Computed values

LaYCu4Si4 in Cmmm by r2SCAN+rVV10 -> cell volume per atom 16 Å3/atom